First-principles data

formula	space group	system	functional	remark	result
an isolated pair of neutral N and Tl atoms	-	lowest electronic state found, head-on collision, by centre-of-mass energy	scalar-relativistic MP2	not checked against measurements	apsis of the collision at 300 eV 0.693 angstrom; apsis of the collision at 1000 eV 0.4833 angstrom; apsis of the collision at 3000 eV 0.3229 angstrom
zinc-blende InP	F-43m	Ti on In's site, charge +1	DFT (PBEsol)	-	distance between Ti and its 4 nearest P neighbours 2.40 angstrom; radial force constant k<sub>r</sub> between Ti and each of its 4 nearest P neighbours 6.7 eV/Å²
adsorbed Ti cluster of size n = 6 on Al(111)	-	lowest-energy isomer identified, without surface reaction	DFT (PBEsol)	the same calculation in r2SCAN+rVV10 missed its lab check; a larger cell may hold a lower, longer shape; rests on an intact structure that is metastable against reacting with the surface	energy per atom to break the cluster up completely into isolated adatoms on the surface 1.19 eV; detachment energy of one atom to an isolated adatom 1.44 eV; excess energy per atom relative to the bulk metal 0.93 eV; binding energy per atom relative to free atoms (positive = bound) 4.90 eV; energy cost of dividing into two surface-bound clusters with 4 and 2 atoms 1.45 eV; energy cost of dividing into two surface-bound clusters with 3 and 3 atoms 0.93 eV
2H-MoSe2 (P63/mmc) with P on 2.08% of the Se sites (6.7×10²⁰ cm⁻³)	-	bulk layered crystal, periodic array of neutral dopants, at the undoped r2SCAN+rVV10 lattice, no spin-orbit coupling	LAK on r2SCAN+rVV10 geometries	the same calculation in HSE06 missed its lab check; the sampled k-points may miss some valleys	optical effective mass of holes m*<sub>opt</sub> 1.03 mₑ; unscreened plasma frequency 0.948 eV
initially clean α-Al<sub>2</sub>O<sub>3</sub>(0001) surface after adsorption of 7.3 HBr molecules per nm²	-	periodic surface cell, 1.37 nm² in area	r2SCAN+rVV10	a rebuilt layer, which a real surface needn't reach	mean Bader charge of added H bonded to 1 O 0.61 e; ⟨d(H–O)⟩ for added H bonded to 1 O 0.975 angstrom
Ta-doped 2H-MoSe<sub>2</sub> (P63/mmc) with 2% of Mo sites substituted (3.2×10²⁰ cm⁻³)	-	bulk layered host at its undoped r2SCAN+rVV10 lattice constants, regularly spaced neutral dopants, without spin-orbit effects	TASK on r2SCAN+rVV10 geometries	not checked against measurements	E<sub>VBM</sub> − E<sub>F</sub> (pristine host, rigid bands, equal hole concentration) 0.190 eV; density of states at the Fermi energy for a rigid-band model of the pristine host with equal hole density 2.6e+21 per eV per cm³
Cl atom loss from gaseous SnCl<sub>2</sub>(OH) to form SnCl(OH)	-	-	B2GP-PLYP-D3(BJ)//ωB97X-D3(BJ)	not checked against measurements	energy required to break the bond at T = 0 K 1.67 eV
low-density a-InGaZnO<sub>4</sub> (ρ = 4.75 g/cm³)	-	In atom (bonded to 5 O; 2.58 Å from the defect) at interstitial H (charge -1; as a hydroxyl; nearest metals Zn at 2.4 Å, In at 2.6 Å, In at 2.6 Å, In at 2.9 Å and Zn at 3.2 Å)	DFT (r2SCAN)	such values missed their lab check, which had only other elements; a learned potential made the glass; it may ionize in a larger cell; metals trap two of the electrons, and in HSE06 such forms are almost never as stable as charge +1	¹¹⁵In nuclear quadrupole coupling constant (C_Q) -167 MHz; quadrupole asymmetry parameter η 0.84
clean Pt(111)	-	reaction Hf(NMe2)4 → C8H23HfN4* + H* (by C-H scission; Hf(NMe2)4 = tetrakis(dimethylamido)hafnium) at a full inhibitor layer of butanethiol (bound by BuSH → C4H9S* + ½ H2; 5.4 per nm²), less one molecule per cell,, 1.67 nm² of surface per supercell	r2SCAN+rVV10	an unconfirmed saddle	Bader charge of the reacting C atom at the transition state 0.52 e; Bader charge of the reacting H atom at the transition state -0.03 e
gas-phase formation of the bare Ca⁺ ion via e⁻ + Ca(OH) → Ca⁺ + OH + 2e⁻	-	-	CCSD(T)//ωB97X-D3(BJ)	not checked against measurements	E<sub>th</sub> (thermochemical, 0 K) 10.17 eV
gaseous Ti(C8H11)Br3 (C8H11 has SMILES Cc1cc[c-](C)c1C)	-	from the crystal with space group P-1, 2 formula units per primitive cell	rev-vdW-DF2	-	μ 5.11 D; lowest ω<sub>harm</sub> 17 cm^-1; average Ti-Br bond distance 2.390 angstrom; average Ti-C bond distance 2.368 angstrom
4H-SiC(11-20)/SiO<sub>2</sub> interface structure	-	Si atom (bonded to 4 O at 1.58 to 1.62 Å; 3.8 Å from the defect's centre; 3.3 Å into the amorphous SiO2 from the interface) at interstitial C (charge +2; 3.9 Å into the amorphous SiO2 from the interface) in a stack	HSE06 ΔSCF	atoms' shifts narrowly missed their lab check; one small model of the interface; includes a wider rearrangement of the stack; not converged with the cell's size; the frozen core made Si's shifts 12% too large in test molecules	Si 2p chemical shift relative to the same atom in the absence of the defect 0.18 eV
clean Cu(111)	-	N atom (in NO; bonded to O, and to 3 Cu of the surface) of reacted FNO (split into F (on Cu) and NO (on Cu)), at a coverage of 1.14/nm²	PBEsol ΔSCF on r2SCAN+rVV10 geometries	its lab check passed, but had no case like this; other products may be lower	binding energy of the N 1s photoemission line (zero at the Fermi level, calibrated using one measured line) 399.60 eV
free pair of neutral hydrogen and bismuth atoms	-	pair energy minus the sum of the isolated-atom energies, lowest state found	scalar-relativistic r2SCAN	not checked against measurements	energy relative to the separated atoms at R = 0.3 Å 568.6 eV; energy relative to the separated atoms at R = 0.35 Å 395.2 eV; energy relative to the separated atoms at R = 0.4 Å 281.6 eV; energy relative to the separated atoms at R = 0.45 Å 204.7 eV
adsorbed AlHI on Al/Ir-terminated IrAl(110)	-	-	rev-vdW-DF2	a bond is so stretched that an adsorbate may be little more than its pieces; some starts fell apart, so it may be short-lived	closest Al(ads)–Ir(surf) contact 2.38 angstrom; d<sub>min</sub>(Al_ads-Al_surf) 2.92 angstrom; closest H(ads)–Ir(surf) contact 1.64 angstrom; length of the Al–I bond in the adsorbed state 2.47 angstrom
the reaction WOI2* → WI2* + O* on Si-terminated tetragonal WSi2(112)	-	-	optB88-vdW//rev-vdW-DF2	the same calculation in rev-vdW-DF2 missed its lab check; the surface itself rearranges; the saddle has no imaginary mode on a rigid slab; the barrier may be too low, as DFT didn't follow the whole path	activation energy from the adsorbed reactant 0.58 eV
hydroxylated m-ZrO<sub>2</sub>(-111) surface (4.5 bridging OH/nm²)	-	H2 adsorbed on a full inhibitor layer of butanethiol (bound by BuSH + OH* → C4H9S* + H2O; 3.0 per nm²), lateral cell area 1.33 nm², under 10 Pa of gas	transition-state theory on optB88-vdW//r2SCAN+rVV10	r2SCAN+rVV10 missed its lab check on layers' densities and losses; the reference surface relaxed to a lower form	log10(equilibrium coverage) of the molecularly adsorbed species at 250 °C, as a fraction of sites and with reactions neglected -9.4
Cl⁺ fragment ion production via e⁻ + WFCl<sub>5</sub> → WFCl<sub>4</sub> + Cl⁺ + 2e⁻ in the gas phase	-	-	B2GP-PLYP-D3(BJ)//ωB97X-D3(BJ)	not checked against measurements	E<sub>th</sub> (thermochemical, 0 K) 15.29 eV
single Ru adatom at a close-packed step of fcc Co(100)	-	-	transition-state theory on RPBE	the same calculation in r2SCAN+rVV10 missed its lab check on barriers; the adatom is metastable, as it's lower once it enters or rearranges the surface; the prefactor is assumed, and may be tenfold off	per-path rate constant for interlayer exchange down the step at 25 °C 1.5 s⁻¹; per-path rate constant for interlayer exchange down the step at 100 °C 430 s⁻¹; per-path rate constant for interlayer exchange down the step at 250 °C 280000 s⁻¹; per-path rate constant for interlayer exchange down the step at 400 °C 9.9e+06 s⁻¹
an interstitial O2 molecule in amorphous Ga-Zn oxide (Ga:Zn = 2:1)	-	at a site beside a void where it rests at charge 0 as a triplet O2 molecule, with O bonded to Zn at 2.44 Å, and O bonded to no metal, Fermi level at the conduction band minimum, against O2 gas	hybrid DFT (HSE06)	a learned potential made the glass; not checked against measurements, and a related check on crystals missed; without dispersion; one site in one model	defect formation energy E^f[X^q] for q = 0 0.71 eV; defect formation energy E^f[X^q] for q = -1 -0.21 eV; defect formation energy E^f[X^q] for q = -2 -0.91 eV
gaseous ZrH2F	-	name: fluorodihydridozirconium	ωB97X-D3(BJ)	-	ZPE 0.322 eV
(101)-oriented α-cristobalite SiO<sub>2</sub> with a single-silanol surface concentration of 4.9 × 10¹⁴ cm⁻²	-	N atom (in a molecule with no bond to the surface; bonded to 2 C; accepting an H bond from O) of intact adsorbed 1,2,4-triazole, at a coverage of 0.61/nm²	r2SCAN+rVV10	-	minimum N–C bond length 1.33 angstrom; largest bonded N–C distance 1.36 angstrom; hydrogen-bond distance to the H of the donor O–H group 1.77 angstrom; vertical offset Δz from the highest non-H atom of the pre-adsorption surface 1.4 angstrom
dissociative electron attachment to gas-phase MoH(CO)₂ yielding H⁻ and Mo(CO)₂	-	-	B2GP-PLYP-D3(BJ)//ωB97X-D3(BJ)	not checked against measurements; a ground state's spin is unsure	E<sub>th</sub> (thermochemical, 0 K) 2.22 eV
zinc-blende SiGe	-	defect pair of a P dopant on a Ge site and a missing Si atom (P<sub>Ge</sub>–V<sub>Si</sub>), an ordered alloy, charge -2, spin 1/2, about Cs symmetry, nucleus: Si with 4 Ge at 2.40 to 2.42 Å, 6.32 Å from the atom with the most spin, mean of 2 alike	DD-PBE0 on HSE06 geometries	the isotropic part lacks core polarization	²⁹Si isotropic hf coupling (A<sub>xx</sub> + A<sub>yy</sub> + A<sub>zz</sub>)/3 -11.4 MHz; anisotropic part b of the silicon-29 hyperfine interaction (where A∥ = a + 2b) -2.34 MHz
amorphous 5:1:3 indium-gallium-zinc oxide	-	Zn atom (neighbours O at 1.89, 1.94, 1.99 and 2.02 Å; nearest metal Ga at 3.05 Å; 3.98 Å from the defect) at an O vacancy (charge +2; the missing O was bonded to 3 In and 1 Zn; nearest metals Zn at 2.1 Å, In at 2.5 Å, In at 2.8 Å, In at 2.9 Å and Zn at 3.2 Å)	HSE06 ΔSCF on r2SCAN geometries	not checked against measurements; a learned potential made the glass; includes a lasting rearrangement of the glass; without the cell's charged background, about 0.2 eV higher per unit of positive charge	XPS chemical shift ΔE<sub>b</sub> of the Zn 2p level relative to its mean in the defect-free film -0.10 eV
the reaction CH3CH2OH* → CH3CH2O* + H* on Rh(111) precovered with 9.9 CO per nm²	-	1.01 nm² cell	harmonic transition-state theory on RPBE//rev-vdW-DF2	-	log₁₀(k_−1/s⁻¹), reverse step, per site with θ = 1 for each reacting adsorbate, T = 300 °C 8.2; log10 of the unblocked reaction probability per gas-surface encounter at 300 °C (no blocking by the layer) -20.6
electron-induced dipolar dissociation (DD) of an isolated HfO molecule into Hf⁺ and O⁻	-	-	B2GP-PLYP-D3(BJ)//ωB97X-D3(BJ)	not checked against measurements; includes a large, rough spin-orbit shift; an atom's spin-orbit lowering may be too small	E<sub>th</sub> (thermochemical, 0 K) 13.60 eV
β-Si<sub>3</sub>N<sub>4</sub>	P6<sub>3</sub>/m	defect pair of a C dopant on a N site and a P dopant on a Si site (C<sub>N</sub>–P<sub>Si</sub>), lowest formation energy configuration for each q	hybrid DFT (HSE06)	the pair may not be bound; not checked against measurements	transition level (0/2-) above E<sub>v</sub> 4.81 eV; pressure coefficient of the (0/-2) transition level relative to the valence band maximum 18 meV/GPa; pressure coefficient of the energy separation from the (0/-2) level up to the CBM -4 meV/GPa
the reaction CH2CN* → CHCN* + H* on Al-terminated RuAl(100)	-	-	harmonic transition-state theory on rev-vdW-DF2	this method missed its lab check on barriers	log10(k<sub>f</sub>/s⁻¹) at 200 °C -0.4; log10(k<sub>f</sub>/s⁻¹) at 300 °C 2.2; log10(k<sub>f</sub>/s⁻¹) at 400 °C 4.0; log₁₀(k_−1/s⁻¹), reverse step, per site with θ = 1 for each reacting adsorbate, T = 300 °C 4.2
one Ga atom on defect-free freestanding single-layer 1T-HfS<sub>2</sub>	-	-	RPBE on r2SCAN+rVV10 geometries	the same calculation in r2SCAN+rVV10 missed its lab check; may not be converged	energy at the penetration transition state, referenced to the free atom 2.48 eV
BN	F-43m	Ga on B's site, neutral, 1e20 defects/cm³	HSE06 (partly with r2SCAN force constants) + T-matrix and Boltzmann transport	the same calculation in r2SCAN missed its lab check	lattice thermal conductivity (T = 300 K, boundary mean free path Λ<sub>b</sub> = 20 nm) 58.2 W/(m K); lattice thermal conductivity (T = 300 K, boundary mean free path Λ<sub>b</sub> = 100 nm) 142 W/(m K); lattice thermal conductivity (T = 300 K, boundary mean free path Λ<sub>b</sub> = 1000 nm) 243 W/(m K)
Cu2O(100) with 5.6 bridging OH per nm² (a model of copper's native oxide)	-	reaction [C2H5O]* + MoCl5 → Cl* + [C2H5O]MoCl4 at a full inhibitor layer of ethanol (bound by EtOH + OH* → C2H5O* + H2O; 5.6 per nm²), 1.43 nm² cell	r2SCAN+rVV10	not checked against measurements; from a constrained structure, not a true saddle	transition-state energy relative to the separated reactants -0.54 eV